Computed values

* La6In2Al(10-10) (space group #189), d_slab = 21.9 Å: HSE12s density of states within about 0.2 eV of the Fermi level 1.245 states/eV per atom